First-principles data

## Si(100)-(2×1), with one H on each dimer atom, reaction Si-H* + MoOCl4 → Si-MoOCl3* + HCl (ligand exchange on a hydrogen-ended surface), 1.18 nm² cell
rev-vdW-DF2//r2SCAN+rVV10 results
remark: not checked against measurements; a higher saddle may lie on the way; a more strongly bound state lies off this path; the path was followed in a higher electronic state
transition-state energy relative to the adsorbed state: 1.06 eV
effective energy barrier including the desorption step (largest climb from any state to any later state): 1.06 eV

## cleavage of chlorine from surface-bound SiClF₂, with SiF₂ and Cl both staying adsorbed, on C54-TiSi₂(111) terminated by silicon
rev-vdW-DF2 results
remark: this method missed its lab check; the saddle has no imaginary mode on a rigid slab
forward barrier E_a,fwd, referenced to the adsorbed reactant: 0.29 eV

## an isolated pair of neutral Rh and Sb atoms, lowest electronic state found, relative to the separate atoms
scalar-relativistic r2SCAN results
remark: not checked against measurements
E_int at R = 1.4 Å: 43.65 eV
E_int at R = 1.5 Å: 26.83 eV
E_int at R = 1.6 Å: 15.68 eV
E_int at R = 1.8 Å: 3.938 eV
E_int at R = 2 Å: -0.586 eV
E_int at R = 2.2 Å: -1.932 eV

## aqueous Si–Ge oxidation reaction between H₂O₂ and the SiHF₂–GeH₃ molecular cluster model of SiGe, 3 additional explicit water molecules, 1 M etchant, stepwise oxidation
B3LYP-D4/C-PCM results
remark: this method missed its lab check; ωB97M-V's barriers for Ge and SiGe are far above those from measured etch rates
G(top) − G(bottom) at 25 °C for the two points that set the ωB97M-V barrier: 52.7 kJ/mol